{"formula": "CuGaHg2S4", "sg": "#82", "case": "at the lattice parameters of CuHg2GaSe4", "xc": "r²SCAN+rVV10", "computed electronic band gap [eV]": 0.00}